First-principles data

Calculations on orthorhombic intermetallic SrAg3Zn2 (Cmcm, No. 63) with r2SCAN yield a volume of 21 Å³/atom.
With r2SCAN, we obtain for Ni3In4 (C2/m) (remark: metallic, and in good metals electrons carry most of the heat) a bulk over shear modulus of 2.65, a longitudinal sound speed of 3.99 km/s, a transverse sound speed of 2.00 km/s, a mean sound speed of 2.24 km/s, a Debye temperature of 255 K and a minimum lattice thermal conductivity of 0.65 W/(m K).